Simulation summary

B3N2P (space group I-4m2), at 20 GPa / rSCAN / volume: 7.1 Å³ per atom
Ti2Rh (space group I4/mmm), -2% uniaxial strain along [001] / HSE / density of states within about 0.2 eV of the Fermi level: 0.310 states/eV per atom / mean Fermi velocity: 5.477 10⁵ m/s / energy relative to the unstrained cell: 3.702 meV/atom / uniaxial stress, positive in tension: -4.103 GPa
Cd3ZnS3Se (space group R3m) / r²SCAN (remark: without LO-TO splitting) / top optical phonon: 287 cm⁻¹
RbLi2InCl6 (space group R-3) / r2SCAN+D3(BJ)-ATM / hole mass (harmonic mean over directions): 1.643 m_e
RbKNaAs (space group F-43m) / GGA-PBEsol / density: 3.130 g/cm³ / mean distance to the nearest neighbour: 3.372 Å / lattice constant a: 7.787 Å / mean distance from the As site to its 8 nearest neighbours: 3.372 Å
MgCdZn2S4 (space group I-42m), +1.5% uniaxial strain along [110] / r²SCAN / lattice constant a: 5.594 Å / lattice constant c: 11.15 Å / density: 3.768 g/cm³ / mean distance to the nearest neighbour: 2.389 Å / shortest distance from Zn to its first shell of neighbours: 2.355 Å / longest distance from Zn to its first shell of neighbours: 2.364 Å
Cu2CdGeS2Te2 (space group Fmm2) / HSE / computed smallest direct gap: 0.829 eV / hole mass (harmonic mean over directions): 0.297 m_e
AgAcPH (space group P4/nmm) / GGA-PBEsol / energy of formation: -0.77 eV per atom
HfNb2O7 (space group Pa-3), at 6 GPa / r²SCAN (remark: without LO-TO splitting) / top optical phonon: 993 cm⁻¹
SrLa2Hg3 (space group P4/mmm) / PET-OMAD-S (machine-learned potential) / lowest optical phonon at the zone centre (negative if imaginary): 39.24 cm⁻¹
Na2SnSTe2 (space group P3m1), on the lattice of Ag2SnSTe2 / r2SCAN+SOC / density of states within about 0.2 eV of the Fermi level: 0.510 states/eV per atom
Ag6S2Se (space group I4/mmm) / r²SCAN / density: 7.133 g/cm³ / mean distance to the nearest neighbour: 2.690 Å / lattice constant a: 4.409 Å / lattice constant c: 18.93 Å / mean distance from the Ag site to its first shell of neighbours: 2.929 Å
BaSbAs (space group Amm2), at 3 GPa / r²SCAN / lattice constant a: 4.406 Å / lattice constant b: 19.22 Å / lattice constant c: 4.342 Å / density: 6.035 g/cm³ / mean distance to the nearest neighbour: 2.929 Å / shortest distance from Sb to its first shell of neighbours: 2.913 Å
Cs2InBiI6 (space group R-3) / MS-B86bl / volume: 52.8 Å³ per atom
Pt2B (space group P63/mmc) / GGA-PBEsol / density of states within about 0.2 eV of the Fermi level: 0.580 states/eV per atom
AlB2 (space group P6/mmm) / HSE12 / density of states within about 0.4 eV of the Fermi level: 0.101 states/eV per atom
Ga6Se5S (space group P3m1), +2.4% uniaxial strain along [1-100] / PET-OMAD-S+D3(BJ) (machine-learned potential) / lowest optical phonon at the zone centre (negative if imaginary): 19.90 cm⁻¹
LaYPS (space group R3m) / GGA-PBEsol / volume: 23.3 Å³ per atom
YPdP (space group F-43m) / EV93 / birefringence (extraordinary less ordinary index): 0.000
CoNiW2As4 (space group P-3m1) / DFT-LDA / computed band gap: 0.00 eV
Cu2AlBSe4 (space group I-4), +3% uniaxial strain along [001], other dimensions held / HSEsol / computed band gap: 2.54 eV
KNaLi2Se2 (space group P4mm) / SevenNet-l3i5 (machine-learned potential) (remark: without LO-TO splitting) / top optical phonon: 354 cm⁻¹
CsRb3Sr2Ca2As4 (space group Fmm2), at 0.5 GPa / r²SCAN (remark: without LO-TO splitting) / top optical phonon: 211 cm⁻¹
GeC (space group P-6m2) / GGA-PBEsol / lowest optical phonon at the zone centre (negative if imaginary): 94.33 cm⁻¹
Cd6ZnSe7 (space group R3m) / HSE (remark: without LO-TO splitting) / top optical phonon: 224 cm⁻¹
HfZrSiP (space group R3m) / r²SCAN / resistivity at 300 K: 118.3 μΩ cm
CaPd2AsP3 (space group Imm2) / PET-MAD-S 1.6 (machine-learned potential) / highest zone-centre vibration of the computed cell: 491.4 cm⁻¹
TiNbGe2Si2 (space group C2) / MACE-MPA-0 (machine-learned potential) / shear modulus (Hill average): 111.5 GPa / Young's modulus (Hill average): 275.3 GPa / Poisson's ratio (Hill average): 0.234 / longitudinal speed of sound in a polycrystal: 7.212 km/s / transverse speed of sound in a polycrystal: 4.249 km/s / elastic Debye temperature: 564.3 K
CdHgZn2S4 (space group Cm), -0.75% uniaxial strain along [010] / GW (G₀W₀@HSE06) / computed band gap: 2.32 eV
Pd7PtB4 (space group Cm) / GGA-PBEsol / volume: 12.5 Å³ per atom
CsK4ClI4 (space group Immm) / r²SCAN / energy of formation: -1.89 eV per atom
InBr3 (space group C2/m) / r2SCAN+D3(BJ) / computed band gap: 3.06 eV